## Si substituting for Al at the (211) twin boundary in θ-CuAl2, 1.36 solute atoms per nm²
RPBE results
remark: not checked against measurements; may include another fault beside the boundary
segregation energy from the same sort of site in bulk CuAl2 (negative if bound) (most stable site): -0.08 eV